Computed values

At the r²SCAN level, Cr5N2NiPt2 (space group I4/mmm) shows a formation enthalpy of -0.29 eV/atom.
At the PET-OMAD-S (machine-learned potential) level, KIrTe2 (space group P-3m1) shows a formation enthalpy of -0.49 eV/atom.